Calculated properties

- oxidation by aqueous H2O2 of the Si–Si bond in silicon modeled as a Si(SiH3)(OH)2–SiH3 cluster, no further explicit waters, etchant at 1 mol/L, one-step oxidation: B3LYP-D4/C-PCM (remark: this method missed its lab check) free energy rise between the two structures that determine the ωB97M-V barrier (25 °C) 111.7 kJ/mol